First-principles data

Compound	Symmetry	Case	Functional	Remark	⁶⁷Zn HFC tensor eigenvalue of least magnitude [MHz]	Zinc-67 hyperfine interaction along the principal axis of intermediate coupling strength [MHz]	⁶⁷Zn A-tensor principal value (largest by magnitude) [MHz]
zinc monoxide (ZnO)	-	vacant zinc site (Va_{Zn}), charge -1, spin 1/2, about Cs symmetry, nucleus: Zn with 4 O at 1.89 to 2.02 Å, 5.18 Å from the atom with the most spin, mean of 2 alike	HSE06 hybrid DFT	the isotropic part lacks core polarization	-0.66	-1.00	-1.18
indium gallium zinc oxide (InGaZnO4)	P2/m, No. 10	zinc antisite on the gallium site (Zn_{Ga}), Ga and Zn ordered in rows, charge +1, spin 1, about Cs symmetry, nucleus: Zn with 5 O at 1.93 to 2.18 Å, part of the defect, 2.07 Å from the atom with the most spin	HSE06 hybrid DFT	the isotropic part lacks core polarization	-12.2	-13.6	-13.7
elemental silicon (Si)	-	substitutional arsenic impurity next to a substitutional zinc impurity (As_{Si}–Zn_{Si}), charge 0, spin 1/2, about Cs symmetry, nucleus: Zn with 3 Si at 2.34 to 2.42 Å and 1 As at 2.45 Å, part of the defect, 2.41 Å from the atom with the most spin	HSE06 hybrid DFT	the isotropic part lacks core polarization	0.51	-30.2	-33.3